RPBE predicts that oxygen as an interstitial impurity at the asymmetric 35.4° Σ27 boundary (1 -4 1)∥(-11 -4 5) of bcc molybdenum (site no. 83 of 87 in order of increasing energy from a machine-learning potential, 0.79 solutes per nm²) (remark: not checked against measurements; it moved off that site as it relaxed) has a ΔE_seg (reference: solute at its most stable site in bulk Mo, negative = favourable) of -0.86 eV.